Simulation summary

K$_2$AgVTe$_4$ (Fddd, no. 70)
functional: PET-OMat-S+D3(BJ) (machine-learned potential)
formation energy per atom: -0.5 eV/atom

Ba$_2$Ge$_3$ (Imm2, no. 44)
functional: MACE-MPA-0 (machine-learned potential)
formation energy per atom: -0.5 eV/atom

B2 CaPd
functional: PBEsol
formation energy per atom: -0.6 eV/atom

SrMgS$_2$ (P4/mmm, no. 123)
functional: MACE-MPA-0 (machine-learned potential)
formation energy per atom: -1.6 eV/atom

ErNiP (P6$_3$/mmc, no. 194)
functional: PBE
formation energy per atom: -1.2 eV/atom

TaNbS$_5$ (P1, no. 1)
functional: r2SCAN
formation energy per atom: -0.9 eV/atom

Si2Ge5C (P3m1)
functional: MACE-MPA-0 (machine-learned potential)
formation energy per atom: 0.3 eV/atom

Sn2NbTiO6 (I4mm)
functional: PBE
remark: doubtful: it includes the strain energy of another functional's geometry
formation energy per atom: -2.0 eV/atom